{"compound": "tetragonal ordered In0.5Al0.5P", "space_group": "P-4m2", "system": "substitutional Cr impurity at the Al site", "method": "DFT-HSE06", "remark": "this method missed its lab check on levels", "PL band width W(300 K) for electron capture by the 0 state [eV]": 0.28}
{"compound": "ZnInGaO4", "space_group": "R3m", "system": "Na on Zn's site, ordered model, charge -1, no free-carrier scattering, 1e20 defects/cm³, 300 K, relaxation-time approximation", "method": "r²SCAN + T-matrix and Boltzmann transport", "remark": "this method missed its lab check on dopants that give free carriers; the defect's scattering is probably a little low; the change in the bonds probably reaches beyond the atoms calculated; the real, disordered material conducts heat much less well", "phonon mean free path ℓ at which the normalised accumulated κ is 50% [nm]": 180}
{"compound": "H out-diffusion at Si-terminated PtSi(011)", "system": "axes b < a < c, the most weakly bound atom of an adsorbed layer of 10.1 H atoms/nm² (8 per cell), with the others left on the surface, from its most stable site 2.37 to 4.73 Å deep to that up to 2.37 Å deep", "method": "rev-vdW-DF2", "remark": "not checked against measurements", "overall activation barrier E_a (not ZPE-corrected) [eV]": 0.25, "ZPE(TS) − ZPE(IS) [eV]": 0.01, "kinetic prefactor (300 °C) [s⁻¹]": 6.2e+12}
{"compound": "the reaction Al(CH2CHCH2)Cl2* → AlCl2* + CH2CHCH2* on Al-terminated NiAl(100)", "method": "harmonic transition-state theory on r²SCAN+rVV10//rev-vdW-DF2", "remark": "the same calculation in rev-vdW-DF2 missed its lab check on barriers", "log10(k_1/s⁻¹), forward step, T = 200 °C": 10.1, "log10(k_1/s⁻¹), forward step, T = 300 °C": 10.6, "log10(k_1/s⁻¹), forward step, T = 400 °C": 10.9, "log10 of the reverse reaction rate per site in s⁻¹ at unit coverages and 300 °C": 8.3, "log₁₀ of the surface reaction probability per collision from the gas phase at 300 °C": 0.0}
{"compound": "a regular As-As bond with added H near the interface of Al2O3 on As-terminated GaAs(001)", "system": "1.0 Å into the GaAs from interface 1, the upper As-terminated (001) face of GaAs against Al2O3", "method": "TASK", "remark": "one site in one model; shallow levels aren't counted", "lowest-energy charge state over the entire GaAs bandgap [e]": -1}
{"compound": "Ti(C6H6)2(NH3) adsorbed on N/Ti-terminated TiN(100)", "method": "r²SCAN+rVV10//rev-vdW-DF2", "remark": "the same calculation in rev-vdW-DF2 missed its lab check", "energy of formation from Ti(s), CH4(g), NH3(g) and H2(g) [eV]": 13.15}
{"compound": "amorphous phase of In-Ga-Zn-O with 2:3:1 cation stoichiometry", "system": "O atom (bonded to 1 In and 2 Ga; 2.64 Å from the defect) at an O vacancy (charge 0; the missing O was bonded to 2 Ga and 1 Zn; nearest metals Ga at 0.9 Å, Ga at 2.0 Å, Zn at 2.2 Å, Zn at 2.9 Å and Ga at 3.2 Å)", "method": "DFT-r2SCAN", "remark": "such values missed their lab check; a learned potential made the glass; includes a lasting rearrangement of the glass", "nuclear quadrupole coupling constant C_Q of ¹⁷O [MHz]": -4.85, "electric field gradient asymmetry parameter": 0.81}
{"compound": "wurtzite gallium(III) nitride", "space_group": "P63mc", "system": "substitutional P impurity at the N site complexed with a substitutional Ca impurity at the Ga site, net spin 1 μB at charge +2 and 0 μB at charge +1, in a metastable form at charge +1", "method": "DFT-r2SCAN", "remark": "it has rearranged away from the named sites; one charge is never the lowest (negative U); such energies were too low in their lab check", "vertical emission energy for radiative capture of an electron by the defect in charge state +2 [eV]": 1.42, "vertical hole photoionization energy of the defect in charge state +2 [eV]": 0.95}
{"compound": "3C-SiC", "space_group": "F-43m", "system": "In on C's site, charge +1, 2 unpaired electrons, no free-carrier scattering, 1e20 defects/cm³", "method": "r²SCAN + T-matrix and Boltzmann transport", "remark": "this method missed its lab check on dopants that give free carriers; leaves out scattering by the defect's spin or reorientation; rough, as its electronic state depends on the k-points", "mean rate of pure mass-difference scattering of phonons by defects at 2 THz [ns⁻¹]": 1.1, "mean rate of pure mass-difference scattering of phonons by defects at 3 THz [ns⁻¹]": 9.2, "mean rate of pure mass-difference scattering of phonons by defects at 4 THz [ns⁻¹]": 68, "mean rate of pure mass-difference scattering of phonons by defects at 6 THz [ns⁻¹]": 320, "mean rate of pure mass-difference scattering of phonons by defects at 8 THz [ns⁻¹]": 84, "mean rate of pure mass-difference scattering of phonons by defects at 12 THz [ns⁻¹]": 73}
{"compound": "N on O's site near the interface of amorphous Al2O3 on amorphous InGaZnO4", "system": "0.6 Å into the amorphous InGaZnO4 from interface 2", "method": "DFT-HSE06", "remark": "one site in one model; the glass itself may hold the carrier; includes a wider rearrangement of the stack; an unsure charge correction; its depth differs with its charge; this method missed its lab check", "thermodynamic charge-state transition energy (+5/+1) measured from the valence band top of amorphous InGaZnO4 [eV]": 1.73}
{"compound": "Mn solute at the (21-31) twin boundary in hexagonal close-packed Ru", "system": "one solute atom per 0.93 nm²", "method": "DFT-r2SCAN", "remark": "this method missed its lab check", "lowest segregation energy, referenced to a substitutional site in bulk Ru (negative values favour segregation) [eV]": -0.38}
{"compound": "W(110) with half a monolayer of O adsorbed at three-fold hollows in a (2×1) pattern", "system": "C atom (in CH3O; bonded to 3 H and O) of the adsorbed product of the step MeOH → OMe* + H* (MeOH dissociates at a bond to H), coverage 0.88 per nm²", "method": "r²SCAN+rVV10", "remark": "the product may have lower forms", "d(C–H) [Å]": 1.09, "d(C–O) [Å]": 1.45, "vertical offset Δz from the highest non-H atom of the pre-adsorption surface [Å]": 1.7}
{"compound": "amorphous In-Ga-Zn oxide (In:Ga:Zn = 4:1:1)", "system": "O atom (bonded to 4 In; 3.58 Å from the defect) at an O vacancy holding one H (charge -1; as H on metal; the missing O was bonded to 4 In; nearest metals In at 1.8 Å, In at 2.1 Å, In at 2.5 Å, In at 2.5 Å and Ga at 3.4 Å)", "method": "HSE06 on r²SCAN geometries", "remark": "such values missed their lab check; a learned potential made the glass; it may ionize in a larger cell; metals trap two of the electrons, and in HSE06 such forms are almost never as stable as charge +1", "nuclear quadrupole coupling constant C_Q of ¹⁷O [MHz]": 2.11}
{"compound": "alpha-Al2O3", "space_group": "R-3c", "system": "interstitial Ta, net spin 2 μB at charge +1 and 1 μB at charge 0", "method": "DFT-r2SCAN", "remark": "this method missed its lab check", "E(0/+1) - E_VBM [eV]": 6.17, "E_CBM - E(0/+1) [eV]": 0.99}
{"compound": "thermal ALD of TiSi2 on Si/Ti-terminated C54-TiSi2(131) (axes a < b < c) from Ti(N(CH3)2)2Cl2, then SiH3N(CH3)2", "system": "doses: 10 Pa for 2 s then 100 Pa for 10 s, with 5 s purges", "method": "a mean-field microkinetic model on RPBE//rev-vdW-DF2 (worse than guessing on published processes)", "remark": "this model missed its lab check; growth from the precursor alone may be false; the model has no sink for the precursor's carbon, so any that stays limits growth; saturation is unsure, as dense layers rebuild the surface; no growth of TiSi2; that may be false, as this functional puts deposition too far uphill", "net growth per cycle (GPC) of Si at 300 °C [atoms/nm²]": 0.0069, "net growth per cycle (GPC) of Ti at 300 °C [atoms/nm²]": 0.00, "net growth per cycle (GPC) of Si at 400 °C [atoms/nm²]": 0.042, "net growth per cycle (GPC) of Ti at 400 °C [atoms/nm²]": 0.021}
{"compound": "bilayer of GaSe-type GaInS2 (S-Ga-In-S from the bottom) in AbbA AbbA stacking", "system": "sites lettered from the bottom, anions in capitals", "method": "HSE06-D3(BJ) on r²SCAN+rVV10 geometries", "remark": "not checked against measurements; sensitive to the layer spacing, which this method didn't relax", "energy referenced to the AbbA BccB configuration [meV per unit cell]": 106.37}
{"compound": "product complex of the gas-phase ligand exchange Ta((CH3)3CN)(N(CH3)2)3 + Al(CH3)3 → Ta((CH3)3CN)(N(CH3)2)2(CH3) + Al(N(CH3)2)(CH3)2", "system": "singlet", "method": "ωB97M-V//ωB97X-D3(BJ)", "remark": "not checked against measurements", "enthalpy relative to the separated reactants at 298 K [kJ/mol]": -177.5}
{"compound": "reaction Ni(iPr-dad)* → Ni* + iPr-dad* on Al-terminated Ni2Al3(10-11)", "system": "iPr-dad: 1,4-diisopropyl-1,4-diazabutadiene", "method": "optB88-vdW//rev-vdW-DF2", "remark": "this method puts whole depositions too far uphill; the surface itself rearranges", "reaction energy relative to isolated adsorbed species, without coadsorbate interactions [eV]": -0.18}
{"compound": "monoclinic (P21/c) ZrO2 with Al on 6.25% of the cation sites and Cl on 3.12% of the anion sites", "system": "stress-free, one quasi-random Zr30Al2O62Cl2 cell", "method": "r²SCAN+rVV10", "calculated density [g/cm^3]": 5.641, "effective IR-active phonon frequency [cm-1]": 343}
{"compound": "NbC", "space_group": "Fm-3m", "system": "Si on C's site", "method": "PBEsol on r²SCAN geometries", "remark": "not checked against measurements; the ideal crystal is unstable in this method", "solution energy of Si relative to bulk Si and diamond [eV]": 3.07}
{"compound": "wurtzite aluminum nitride", "system": "substitutional Ti impurity at the Al site complexed with a substitutional Ge impurity at the Al site, charge +1, spin 1/2, about Cs symmetry, nucleus: Al with 4 N at 1.87 to 1.90 Å, 3.16 Å from the atom with the most spin, mean of 2 alike", "method": "PBEsol on HSE06 geometries", "remark": "the isotropic part lacks core polarization", "²⁷Al Fermi contact coupling A_iso [MHz]": 10.5, "²⁷Al anisotropic hyperfine constant b (A∥ = a + 2b) [MHz]": 0.94}
{"compound": "the reaction Ir(CO)* → Ir* + CO* on Si-terminated IrSi(011) (axes b < a < c) precovered with 15.3 Si per nm²", "system": "1.57 nm² cell", "method": "RPBE//rev-vdW-DF2", "remark": "the barrier may be far too high, as the path may not begin at the reactant's lowest pose; the surface itself rearranges; the layer is metastable; only an estimate, as no saddle converged; the top lies below the separated reactants or products", "change in apparent activation energy relative to the clean surface, both measured from the gas phase [eV]": -2.23}
{"compound": "amorphous organosilicate dielectric (SiCOH) averaging 0.33 methyl groups per silicon atom (simulated as Si30C10O55H30)", "system": "reaction Si-CH3 + CH3OH → Si-OCH3 + CH4 of one molecule with one Si-CH3 bond, at one 1.83 Å bond picked for a low transition state, with the attacked Si bonded to 3 O and 1 C, and the leaving C to 3 H and 1 Si at angles of 108°, 112° and 113° to the bond, before the molecule comes", "method": "r²SCAN+rVV10", "remark": "the glass is a bond-switching model", "q_Bader(attacked Si) [e]": 3.15, "q_Bader(leaving C) [e]": -0.74}
{"compound": "amorphous In-Zn mixed oxide with a molar In-to-Zn ratio of 1:5", "system": "Zn atom (bonded to 4 O; 3.57 Å from the defect) at an O vacancy holding one H (charge -1; as H on metal; the missing O was bonded to 1 In and 3 Zn; nearest metals Zn at 1.8 Å, Zn at 2.0 Å, Zn at 2.2 Å, In at 2.7 Å and Zn at 3.0 Å)", "method": "DFT-r2SCAN", "remark": "such values missed their lab check; a learned potential made the glass; it may ionize in a larger cell; metals trap two of the electrons, and in HSE06 such forms are almost never as stable as charge +1; includes a lasting rearrangement of the glass", "QCC C_Q for Zn-67 [MHz]": 14.9, "electric field gradient asymmetry parameter": 0.49}
{"compound": "amorphous In-Ga mixed oxide with a molar In-to-Ga ratio of 1:2", "system": "O atom (bonded to 3 In and 1 Ga at 2.00 to 2.32 Å), defect-free, quenched sample 7", "method": "HSE06 on r²SCAN geometries", "remark": "such values missed their lab check; a learned potential made the glass; the sign means little, as η is near 1", "nuclear quadrupole coupling constant C_Q of ¹⁷O [MHz]": -2.04}
{"compound": "hydroxylated α-cristobalite SiO2(101) (single silanols, 4.9 OH/nm²)", "system": "N atom (in F4H3N2W; bonded to 2 H, N and W) of the adsorbed product of the step O-WF5* + N2H4 → O-WF4(NHNH2)* + HF (earlier: WF6 binds at O-H and loses F as HF), coverage 0.61 per nm²", "method": "HSE06 ΔSCF on r²SCAN+rVV10 geometries", "remark": "its lab check passed, but had no case like this; the product may have lower forms", "N 1s core ionization energy (relative to the vacuum level of the surface with no adsorbate, calibrated using one experimental peak) [eV]": 407.81}
{"compound": "amorphous phase of In-Ga-Zn-O with 2:1:2 cation stoichiometry", "system": "Ga atom (bonded to 4 O; 3.56 Å from the defect) at interstitial H (charge +1; as a hydroxyl; nearest metals Zn at 2.4 Å, In at 2.7 Å, In at 2.7 Å, In at 2.8 Å and Zn at 2.9 Å)", "method": "DFT-r2SCAN", "remark": "such values missed their lab check; a learned potential made the glass", "⁷¹Ga NMR quadrupolar coupling parameter C_Q [MHz]": 12.6, "electric field gradient asymmetry parameter": 0.88}
{"compound": "As dangling-bond centre with one As, one Ga and one In neighbour near the interface of Al2O3 and As-terminated In0.5Ga0.5As(001)", "system": "1.4 Å into the In0.5Ga0.5As from interface 2, the lower As-terminated (001) face of In0.5Ga0.5As against Al2O3, total charge 0, reaction: among the atoms of As• + H2S, a step that forms As-S", "method": "DFT-HSE06", "remark": "one path at one site in one model; the start was held apart, and is no minimum; not checked against measurements", "ΔE_IS vs. DB⁰ + H2S(g) [eV]": 0.07}
{"compound": "amorphous Ga-Zn mixed oxide with a molar Ga-to-Zn ratio of 5:1", "system": "O atom (bonded to 3 Ga; 2.85 Å from the defect) at an O vacancy (charge +2; the missing O was bonded to 3 Ga; nearest metals Ga at 2.2 Å, Ga at 2.3 Å, Ga at 2.4 Å, Ga at 2.9 Å and Ga at 3.3 Å)", "method": "DFT-r2SCAN", "remark": "not checked against measurements; a learned potential made the glass; without the cell's charged background, about 0.2 eV higher per unit of positive charge; with the core hole its sign may differ", "initial-state O 1s core-level shift (CLS) from the mean O binding energy in the defect-free film [eV]": 0.00, "change in the atom's initial-state O 1s binding energy on introducing the defect [eV]": 0.31}
{"compound": "adsorbate-free Au(111) surface", "system": "ordered monolayer of the phosphonic acid C6H2F5O3P (R-PO(OH)2 → RPO3H* + ½ H2, R = pentafluorophenyl), 2.75 molecules per nm², 1 per cell", "method": "BEEF-vdW on rev-vdW-DF2 geometries", "remark": "not checked against measurements; without the herringbone reconstruction", "energy of reaction per attached molecule starting from the unfunctionalised substrate and the gas (negative if downhill) [eV]": -0.23, "bare-surface work function Φ_0 [eV]": 5.37}
{"compound": "reaction Rh(C2H4)2(Cp)* → Rh(cyclo[CCHCHCHCH])(C2H4)2* + H* on Rh(100)", "method": "r²SCAN+rVV10//rev-vdW-DF2", "remark": "this method puts whole depositions too far uphill; an adsorbate's ring lies on the surface, and has nearly left its metal", "reaction energy relative to isolated adsorbed species, without coadsorbate interactions [eV]": -0.61}
{"compound": "B3 aluminum antimonide", "system": "substitutional Fe impurity at the Al site, charge -1, 4 unpaired electrons, no free-carrier scattering, 1e20 defects/cm³", "method": "r²SCAN + T-matrix and Boltzmann transport", "remark": "this method missed its lab check on dopants that give free carriers; the defect's scattering is probably a little low; leaves out scattering by the defect's spin or reorientation", "mean phonon scattering rate at 0.5 THz due solely to defect-induced IFC changes [ns⁻¹]": 0.053, "mean phonon scattering rate at 1 THz due solely to defect-induced IFC changes [ns⁻¹]": 1.2, "mean phonon scattering rate at 1.5 THz due solely to defect-induced IFC changes [ns⁻¹]": 15, "mean phonon scattering rate at 2 THz due solely to defect-induced IFC changes [ns⁻¹]": 45, "mean phonon scattering rate at 3 THz due solely to defect-induced IFC changes [ns⁻¹]": 30}